Compound & Symmetry & Method & Result \\
\hline
Sr$_{3}$NiInO$_{6}$ & P2$_{1}$/c, #14 & r2SCAN+U & zz component of the In electric-field-gradient tensor in its principal axis system -11.4 ×10²¹ V/m²; In-site field-gradient asymmetry parameter 0.30; In quadrupolar coupling constant C$_{Q}$ (absolute value) 212 MHz; highest zero-field quadrupole resonance frequency of the In nuclei 35.1 MHz \\
Er$_{2}$Cr$_{2}$C$_{3}$ & C2/m, #12 & r2SCAN & zz component of the Cr electric-field-gradient tensor in its principal axis system 1.48 ×10²¹ V/m²; Cr-site field-gradient asymmetry parameter 0.39; Cr quadrupolar coupling constant C$_{Q}$ (absolute value) 5.37 MHz; highest zero-field quadrupole resonance frequency of the Cr nuclei 2.75 MHz \\
SrZnIn & P$\bar{6}$m2, #187 & r2SCAN & zz component of the Sr electric-field-gradient tensor in its principal axis system 0.12 ×10²¹ V/m²; Sr-site field-gradient asymmetry parameter 0.00; Sr quadrupolar coupling constant C$_{Q}$ (absolute value) 0.898 MHz; highest zero-field quadrupole resonance frequency of the Sr nuclei 0.150 MHz; zz component of the Zn electric-field-gradient tensor in its principal axis system 9.58 ×10²¹ V/m²; Zn-site field-gradient asymmetry parameter 0.00 \\
AuZn$_{11}$In & C2/m, #12 & r2SCAN & zz component of the In electric-field-gradient tensor in its principal axis system -9.28 ×10²¹ V/m²; In-site field-gradient asymmetry parameter 0.01; In quadrupolar coupling constant C$_{Q}$ (absolute value) 173 MHz; highest zero-field quadrupole resonance frequency of the In nuclei 28.9 MHz \\
CeCdBr$_{6}$ & C2/m, #12 & r2SCAN+rVV10 & zz component of the Ce electric-field-gradient tensor in its principal axis system 2.39 ×10²¹ V/m²; Ce-site field-gradient asymmetry parameter 0.12; zz component of the Cd electric-field-gradient tensor in its principal axis system 5.74 ×10²¹ V/m²; Cd-site field-gradient asymmetry parameter 0.04 \\
Sc2Ir3Al9 & Cmcm & r2SCAN & zz component of the Sc electric-field-gradient tensor in its principal axis system 0.16 ×10²¹ V/m²; Sc-site field-gradient asymmetry parameter 0.95; Sc quadrupolar coupling constant C$_{Q}$ (absolute value) 0.829 MHz; highest zero-field quadrupole resonance frequency of the Sc nuclei 0.160 MHz \\
WPd$_{12}$Sn$_{3}$ & P4/mmm, #123 & r2SCAN & zz component of the W electric-field-gradient tensor in its principal axis system 0.27 ×10²¹ V/m²; W-site field-gradient asymmetry parameter 0.00 \\
Zr$_{2}$N & P$\bar{3}$m1, #164 & r2SCAN & zz component of the Zr electric-field-gradient tensor in its principal axis system -0.42 ×10²¹ V/m²; Zr-site field-gradient asymmetry parameter 0.00; Zr quadrupolar coupling constant C$_{Q}$ (absolute value) 1.77 MHz; highest zero-field quadrupole resonance frequency of the Zr nuclei 0.532 MHz; zz component of the N electric-field-gradient tensor in its principal axis system -0.30 ×10²¹ V/m²; N-site field-gradient asymmetry parameter 0.00 \\